First-principles data

compound & space group & method & configurational energy relative to the ordered C2/m structure containing 42% unlike pairs [meV/atom] \\
\hline
Mg3ZnO4 & C2/c & DFT-PBE & 0.000 \\